IrPtB in Fdd2 was studied in r2SCAN, where its ρλ along the worst axis equals 26.1 ×10⁻¹⁶ Ω m².

La2Zn5Ga3 in Ibam was studied in r2SCAN, where its ρλ along the worst axis equals 20.1 ×10⁻¹⁶ Ω m².

BaCa4Ge3 in P4/mmm was studied in r2SCAN, where its ρλ along the worst axis equals 173 ×10⁻¹⁶ Ω m².

Within r2SCAN, CoPdAs in P4/nmm is found to have a ρλ along the worst axis of 43.9 ×10⁻¹⁶ Ω m².

Within r2SCAN, Sr2Au3ZnAl4 in P-4m2 is found to have a ρλ along the worst axis of 26.9 ×10⁻¹⁶ Ω m².

Within r2SCAN+rVV10, YFe in R-3m is found to have a ρλ along the worst axis of 35.2 ×10⁻¹⁶ Ω m² and a degree of spin polarization of the current of 22 %.

La2Cu4InAl3 in P-4m2 was studied in r2SCAN, where its ρλ along the worst axis equals 15.6 ×10⁻¹⁶ Ω m².

Within r2SCAN, Y2ZnSnGe in Pmmn is found to have a ρλ along the worst axis of 54.6 ×10⁻¹⁶ Ω m².

TiPd6Au in P4/mmm was studied in r2SCAN, where its ρλ along the worst axis equals 12.3 ×10⁻¹⁶ Ω m².

ScPt3Al2 in P63/mmc was studied in r2SCAN, where its ρλ along the worst axis equals 30.8 ×10⁻¹⁶ Ω m².

Within r2SCAN, Rh2SiSb in P21/m is found to have a ρλ along the worst axis of 57.5 ×10⁻¹⁶ Ω m².

Within r2SCAN, Mg6AlSn in P4/mmm is found to have a ρλ along the worst axis of 11.5 ×10⁻¹⁶ Ω m².

Within r2SCAN, SrCaCd2Pb2 in P3m1 is found to have a ρλ along the worst axis of 252 ×10⁻¹⁶ Ω m².

YCu2S3 in C2/m was studied in r2SCAN, where its ρλ along the worst axis equals 43.8 ×10⁻¹⁶ Ω m².

La2Mg4NiPd in Amm2 was studied in r2SCAN, where its ρλ along the worst axis equals 39.6 ×10⁻¹⁶ Ω m².

Within r2SCAN, ZrPd6Sn in P4/mmm is found to have a ρλ along the worst axis of 28.8 ×10⁻¹⁶ Ω m².